Computed values

When H2 adsorbed on β-Si3N4(0001) with 6.0 OH and 6.0 NH per nm², carrying the product of O-H* + Mo(NtBu)2(NMe2)2 → O-Mo(NtBu)2(NMe2)* + HNMe2 (1.50 nm² cell, gas at 10 Pa) is calculated with transition-state theory on HSE06-D3(BJ)//r2SCAN+rVV10 (remark: not checked against measurements; the precursor's own reaction is doubtful; the slab has a lower form), the log10 of the equilibrium fractional coverage by the intact molecule, ignoring reactions (250 °C) is -7.1. We ran transition-state theory on rev-vdW-DF2//r2SCAN+rVV10 on H2 adsorbed on methylated amorphous SiO2 (a model of SiOCH), with 2.8 Si-CH3 and 1.4 OH per nm², carrying the product of O-H* + Ru(dmpd)2 → O-Ru(dmpd)* + Hdmpd (1.45 nm² cell, gas at 10 Pa) (remark: not checked against measurements; one patch of a glass that a learned potential made; the precursor's own reaction is doubtful; the slab may have a lower form) and found that its log10 of the equilibrium fractional coverage by the intact molecule, ignoring reactions (250 °C) is -7.0. When an inhibitor layer of (dimethylamino)dimethyl(octyl)silane (bound by SiMe2(nOct)(NMe2) → SiC12H28N* + ½ H2) on bare TiN(100) surface (1.78 nm² cell) is calculated with r2SCAN+rVV10 (remark: this method missed its lab check on layers' densities and losses; this layer may not form), the saturation coverage (until sites run out or further molecules gain over 0.5 eV less than the first) is 1.1 molecules per nm². When the reaction O-H* + HfCp(OMe)3 → O-Hf(OMe)3* + CpH (HfCp(OMe)3 = (cyclopentadienyl)trimethoxohafnium) at a full inhibitor layer of (dimethylamino)trimethylsilane (bound by SiMe3(NMe2) + H* → SiC3H9* + C2H7N; 2.5 per nm²) on a-HfO₂ with an OH site density of 6.7 sites/nm² (1.19 nm² cell, gas at 10 Pa) is calculated with transition-state theory on optB88-vdW//r2SCAN+rVV10 (remark: not checked against measurements; one patch of a glass that a learned potential made; with estimated vibrations), the log10 of the net rate per site in s⁻¹, ignoring competing reactions (150 °C) is -19.6, the log10 of the net rate per site in s⁻¹, ignoring competing reactions (250 °C) is -17.3 and the log10 of the net rate per site in s⁻¹, ignoring competing reactions (350 °C) is -15.6. When the reaction MoOCl4 → MoOCl3* + Cl* (opening one of the surface's Si-Ge bonds) on Si₀.₅Ge₀.₅(100) with OH on each dimer's Si and H on its Ge, on alternate sides of the row (1.22 nm² cell) is calculated with r2SCAN+rVV10 (remark: one random arrangement of the alloy), the length of the new Mo-Ge bond in the product is 2.66 Å and the length of the new Cl-Si bond in the product is 2.07 Å. We ran transition-state theory on rev-vdW-DF2//r2SCAN+rVV10 on the reaction HfCpCl3 → Hf(C5H5)Cl2* + Cl* (HfCpCl3 = trichloro(cyclopentadienyl)hafnium) on distorted bare cubic TaN(100) surface (1.54 nm² cell, gas at 10 Pa) (remark: this method missed its lab check on sticking probabilities; a structure isn't fully relaxed; its electronic state is in doubt; the ideal slab's distortion is peculiar to this cell) and found that its log10 of the rate constant of the reaction from the adsorbed state in s⁻¹ (250 °C) is 4.1. When the reaction Mo(NtBu)2(NMe2)2 → Mo(NtBu)(NMe2)2* + NtBu* (Mo(NtBu)2(NMe2)2 = bis(tert-butylimido)bis(dimethylamido)molybdenum) at a full inhibitor layer of aniline (bound by aniline → C6H6N* + ½ H2; 2.7 per nm²), less one molecule per cell, on bare W(110) (1.48 nm² cell, gas at 10 Pa) is calculated with transition-state theory on r2SCAN+rVV10 (remark: not checked against measurements; from a constrained structure, not a true saddle; with estimated vibrations), the log10 of the prefactor of the reaction from the adsorbed state in s⁻¹ (250 °C) is 9.2 and the log10 of the rate constant of the reaction from the adsorbed state in s⁻¹ (250 °C) is -12.7. When bis(ethylcyclopentadienyl)ruthenium adsorbed on a full inhibitor layer of butyltrihydroxysilane (bound by Si(nBu)(OH)3 → SiC4H11O3* + ½ H2; 5.4 per nm²) on clean copper (111) surface (1.48 nm² cell) is calculated with optB88-vdW//r2SCAN+rVV10 (remark: not checked against measurements; the reference layer relaxed to a lower form), the molecular adsorption energy (negative if bound) is -0.70 eV.